reaction ScI3* + H* → ScI2* + HI* on Sc/Si-terminated ScSi(010) (axes c < a < b) by optB88-vdW//rev-vdW-DF2 (remark: this method puts whole depositions too far uphill) => ΔE_rxn (species adsorbed separately) 2.94 eV
SiH4* → SiH3* + H* on W(110) by RPBE//rev-vdW-DF2 (remark: not checked against measurements) => ΔE_rxn (species adsorbed separately) -0.36 eV
a-SiO2 with a surface OH coverage of 4.1 per nm², reaction O-H* + MoO2Br2 → O-MoO2Br* + HBr, 1.45 nm² cell by optB88-vdW//r2SCAN+rVV10 (remark: not checked against measurements; one patch of a glass that a learned potential made; the slab has a lower form) => adsorbed-product state energy with respect to the isolated reactants -0.26 eV, energy of the separated products relative to the separated reactants 0.13 eV, desorption energy E_des of the gas-phase product 0.39 eV
the reaction SiF2CH3* → CH3* + SiF2* on Si-terminated Mo3Si(110) by RPBE//rev-vdW-DF2 (remark: not checked against measurements) => ΔE_rxn (species adsorbed separately) 0.15 eV
splitting of surface-bound SiF2I into surface-bound SiF2 and one iodine adatom on the silicon/titanium-terminated (131) face of C54 TiSi2 (a-axis shortest, c-axis longest) by optB88-vdW//rev-vdW-DF2 (remark: not checked against measurements) => ΔE_rxn (species adsorbed separately) -0.44 eV
decomposition step of surface-bound cyclic CH2CH2CH2CH2CH2CH2 to cyclic CH2CH2CH2CH2CH2CH plus adsorbed H on Rh(211) by RPBE//rev-vdW-DF2 (remark: not checked against measurements) => ΔE_rxn (species adsorbed separately) -0.05 eV
ZnF2* → ZnF* + F* on Ir(111) by rev-vdW-DF2 (remark: this method puts whole depositions too far uphill) => ΔE_rxn (species adsorbed separately) 0.05 eV
fluorinated silicate glass (SiOF) containing 7 at.% F (Si36F8O68 cell), reaction Si-F + HCl → Si-Cl + HF of one molecule with one Si-F bond, at one 1.58 Å bond picked as typical, with the attacked Si bonded to F at 1.58, O at 1.60, O at 1.60 and O at 1.62 Å, and the leaving F to 1 Si by r2SCAN on r2SCAN+rVV10 geometries (remark: the same calculation in r2SCAN+rVV10 missed its lab check on reaction energies; the glass is a bond-switching model) => E_products − E_reactants (free molecule and empty glass as reactants, byproduct removed to the gas phase) 0.79 eV
otherwise H-terminated Si(110), reaction GeH3* → GeH* + H2(g) (elimination from an adsorbed fragment; the group's H leaves with one of its own H atoms) at two bonded surface atoms (Si-GeH3 and Si-H), 1.25 nm² cell by HSE06-D3(BJ)//r2SCAN+rVV10 (remark: not checked against measurements; the surface rearranged as it relaxed) => E_rxn to fully separated products 1.39 eV, ΔE_rxn (adsorbed products, before desorption) 1.25 eV, desorption energy E_des (gaseous product) 0.14 eV
SiH4 + Cl → SiH3 + HCl reaction with all species adsorbed on Cu(111) by r2SCAN+rVV10//rev-vdW-DF2 (remark: not checked against measurements) => ΔE_rxn (species adsorbed separately) 0.99 eV
CCHCHCHO* → CCHCHCO* + H* on Ru(10-11) by r2SCAN+rVV10//rev-vdW-DF2 (remark: not checked against measurements) => ΔE_rxn (species adsorbed separately) -0.54 eV
the reaction MoCp(CO)2(NO)* → MoCp(CO)(NO)* + CO* on Mo(321) by RPBE//rev-vdW-DF2 (remark: this method puts whole depositions too far uphill) => ΔE_rxn (species adsorbed separately) -0.33 eV